Simulation summary

formula  case  theory  remark  result
amorphous mixed oxide of indium, gallium and zinc in the atomic proportions 3:2:1  O atom (bonded to 2 Ga and 1 Zn; 3.20 Å from the defect) at interstitial H (charge -1; as a hydroxyl; nearest metals Ga at 2.3 Å, Ga at 2.6 Å, Zn at 2.6 Å, Ga at 2.7 Å and In at 2.9 Å)  LAK on r2SCAN geometries  such values missed their lab check; a learned potential made the glass; it may ionize in a larger cell; metals trap two of the electrons, and in HSE06 such forms are almost never as stable as charge +1  ¹⁷O quadrupolar coupling constant C_Q 4.65 MHz
amorphous Ga2O3  O atom (bonded to 3 Ga; 3.70 Å from the defect) at an O vacancy (charge 0; the missing O was bonded to 3 Ga; nearest metals Ga at 1.4 Å, Ga at 1.8 Å, Ga at 2.2 Å, Ga at 2.8 Å and Ga at 3.0 Å)  HSE06 on r2SCAN geometries  such values missed their lab check; a learned potential made the glass; the sign means little, as η is near 1  ¹⁷O quadrupolar coupling constant C_Q -4.67 MHz
amorphous In-Ga oxide (In:Ga = 1:2)  O atom (bonded to 3 Ga; 2.72 Å from the defect) at an O vacancy holding two H (charge +2; as one H on metal and a hydroxyl; the missing O was bonded to 3 Ga; nearest metals Ga at 2.0 Å, Ga at 2.1 Å, Ga at 2.3 Å, Ga at 2.8 Å and Ga at 3.1 Å)  DFT (r2SCAN)  such values missed their lab check; a learned potential made the glass  ¹⁷O quadrupolar coupling constant C_Q 5.55 MHz; asymmetry parameter η of the electric field gradient tensor 0.61
amorphous In-Ga-Zn oxide (In:Ga:Zn = 5:1:6)  O atom (bonded to 2 In and 2 Zn; 3.75 Å from the defect) at interstitial H (charge -1; as a hydroxyl; nearest metals Ga at 2.4 Å, In at 2.5 Å, Ga at 2.5 Å, Zn at 2.6 Å and Zn at 2.6 Å)  LAK on r2SCAN geometries  such values missed their lab check; a learned potential made the glass; it may ionize in a larger cell; metals trap two of the electrons, and in HSE06 such forms are almost never as stable as charge +1; includes a lasting rearrangement of the glass  ¹⁷O quadrupolar coupling constant C_Q 3.46 MHz
non-crystalline In-Zn oxide of metal composition In:Zn = 2:1  O atom (bonded to 2 In and 1 Zn; to 2 In and 2 Zn without the defect; 2.54 Å from the defect) at an O vacancy holding one H (charge +1; as H on metal; the missing O was bonded to 3 In and 1 Zn; nearest metals Zn at 2.0 Å, In at 2.1 Å, In at 2.2 Å, In at 2.8 Å and In at 3.5 Å)  LAK on r2SCAN geometries  such values missed their lab check; a learned potential made the glass  ¹⁷O quadrupolar coupling constant C_Q 4.55 MHz
non-crystalline Ga-Zn oxide of metal composition Ga:Zn = 2:1  O atom (bonded to 2 Ga and 1 Zn; 3.02 Å from the defect) at an O vacancy holding one H (charge -1; as H on metal; the missing O was bonded to 3 Ga; nearest metals Ga at 1.7 Å, Ga at 1.8 Å, Ga at 2.2 Å, Zn at 2.9 Å and Ga at 3.1 Å)  LAK on r2SCAN geometries  such values missed their lab check; a learned potential made the glass; metals trap two of the electrons  ¹⁷O quadrupolar coupling constant C_Q 5.37 MHz
amorphous InGaZnO4 of low density (5.53 g/cm³)  O atom (bonded to 1 Ga and 2 Zn; 3.21 Å from the defect) (the lower in coupling of 2 such) at two interstitial H from a split H2 (charge 0; as one H on metal and a hydroxyl; the metals nearest to either H are Zn at 1.7 Å, Zn at 1.7 Å, Zn at 2.3 Å, Ga at 2.4 Å and Ga at 2.6 Å)  DFT (r2SCAN)  such values missed their lab check; a learned potential made the glass  ¹⁷O quadrupolar coupling constant C_Q 3.52 MHz; asymmetry parameter η of the electric field gradient tensor 0.47
amorphous mixed oxide of indium, gallium and zinc in the atomic proportions 2:1:3  O atom (bonded to 3 Zn; to 4 Zn without the defect; 1.66 Å from the defect) at interstitial H (charge -1; as a hydroxyl; nearest metals Zn at 2.3 Å, Zn at 2.3 Å, Zn at 2.5 Å, Zn at 2.6 Å and Zn at 2.8 Å)  DFT (r2SCAN)  such values missed their lab check; a learned potential made the glass; metals trap two of the electrons, and in HSE06 such forms are almost never as stable as charge +1; includes a lasting rearrangement of the glass  ¹⁷O quadrupolar coupling constant C_Q 3.67 MHz; asymmetry parameter η of the electric field gradient tensor 0.05